PET-OMat-S (machine-learned potential) gives tetragonal Hg2SnSiAs4 [I-42m] a bulk modulus B of 53 GPa.

TASK gives cubic BaSrScTiO6 [F-43m] a density of states within about 0.2 eV of the Fermi energy of 0.618 states/eV per atom.

r²SCAN+rVV10 predicts that trigonal HfSn2PtS8 [P3m1] has a CBM effective mass of 0.58 mₑ.

DFT-HSE06 gives monoclinic SrLaAgSe3 [C2/m] (-1.5% (010) biaxial strain) a calculated E_gap of 1.76 eV.

TM predicts that cubic VCd12 [Im-3] has a net magnetization of 0.22 μ_B/atom.

DFT-r2SCAN predicts that In3ScO6 [R-3] (on the lattice of Y3ScO6) has a mean nearest-neighbour distance of 2.169 Å and a mean distance between the indium site and the 6 closest atoms of 2.272 Å.

DFT (LDA) gives tetragonal MnFe3Ga4 [P4/mmm] (in the unit cell of MnFe3Al4) a net magnetization of 0.42 μ_B/atom.

BLYP gives monoclinic Ga4SeS3 [C2/m] (50% unlike-species pairs, C2/m ordering) (remark: doubtful: it includes the strain energy of another functional's geometry) an E_form of -0.62 eV/atom.

DFT-HSE06 predicts that orthorhombic VSnS3Se [Ima2] (remark: doubtful: the run may have ended in a false, metastable or unconverged electronic or spin state) has a net magnetization of 0.21 μ_B/atom.

SevenNet-0 (machine-learned potential) gives tetragonal TiFe2Zn [P4/mmm] (remark: doubtful: it relaxed to a cell whose proportions differ from the given one's by over 8%) a volume of 12.4 Å³ per atom.

DFT-PBEsol gives SrS3 [P-421m] a CBM effective mass of 0.53 mₑ.

DFT-PBEsol predicts that SnPd3Te2Se6 [P1] has a volume of 21.5 Å³ per atom.

rVV10 predicts that monoclinic C10H8As3O6Nb [C2] has a volume of 13.6 Å³ per atom.

EAM (force field) predicts that rhombohedral Pd3Cu2 [R-3m] has a bulk modulus B of 167 GPa.

PET-OMat-S (machine-learned potential) gives orthorhombic Nb4Ru2CoCu [Amm2] a lowest q = 0 optical phonon frequency ν_opt (minus sign if imaginary) of 90.70 cm^-1.

HSEsol gives SrW2S6 [C2/m] a calculated E_gap of 1.24 eV.

WC predicts that tetragonal TiMoN [I4_1md] (+2% strain applied along the [110] axis) has a density of states within about 0.2 eV of the Fermi energy of 0.731 states/eV per atom.

mBEEF predicts that monoclinic Al3BNP3 [Cm] has a calculated minimum direct energy gap of 0.702 eV.

r²SCAN+D3(BJ) gives tetragonal xenon tetrafluoride (XeF4) [I4/m] (under 8 GPa) a lowest q = 0 optical phonon frequency ν_opt (minus sign if imaginary) of 185.2 cm^-1.

WC gives orthorhombic trinickel diselenide (Ni3Se2) [Cmcm] a density of states within about 0.2 eV of the Fermi energy of 0.785 states/eV per atom.

GFN1-xTB (tight binding) gives rhombohedral SnGe3Si10 [R3m] a density of states within about 0.4 eV of the Fermi energy of 0.098 states/eV per atom.

PBEsol+DMFT gives hexagonal Fe3InSn2 [P6/mmm] (remark: not the ground state) a max. long-lived d moment (PM state) of 1.515 μB, a largest equal-time local magnetic moment of any d shell of 2.157 μB and a QP mass enhancement of 3.856.

DFT-PBEsol predicts that CrVO4-type PVO4 [Cmcm] (90° spin-spiral state) has a mean nearest-neighbour distance of 1.607 Å.

DFT-HSE06 predicts that tetragonal MgZn4SSe4 [I-4m2] has a calculated minimum direct energy gap of 2.834 eV.